Calculated properties

Nb2HfN3 [I4/mmm], +1% uniaxial strain parallel to [001] / DFT (PBEsol) / mean atomic volume 10.9 Å³/atom